Crystal, Space group, Theory, Remark, Surface energy [J/m2]
GaY4Se3(100) surface, I4/mmm, DFT (r2SCAN), -, 0.68
HfS(10-10) surface, P6_3/mmc, DFT (r2SCAN), perhaps lowered by a distortion, 0.97